Calculated properties

When the (100) surface of Ca3Pd2 in P4/mbm (15.4 Å film) is calculated with hybrid DFT (HSE06) (remark: doubtful), the near-Fermi-level density of states (DOS, window half-width ≈ 0.2 eV) is 0.390 states/eV per atom.